First-principles data

formula; symmetry; case; functional; remark; isotropic hyperfine parameter a(⁶⁹Ga) [MHz]; dipolar hyperfine coupling T(⁶⁹Ga) (A∥ = A_iso + 2T) [MHz]
wurtzite GaN; #186; complex formed by cadmium at the gallium position and iron at the gallium position, charge 0, spin 2, about C1 symmetry, nucleus: Ga with 4 N at 1.93 to 1.98 Å, 3.18 Å from the atom with the most spin; DD-PBE0 on HSE06 geometries; the isotropic part lacks core polarization; 12.7; 1.52